DFT results

| Compound | Symmetry | Case | Method | Electronic density of states near the Fermi level (within about 0.4 eV) [states/eV per atom] |
|---|---|---|---|---|
| CrNbN | P4/nmm | W_Nb center, 1/8 substitution | r2SCAN-L | 0.414 |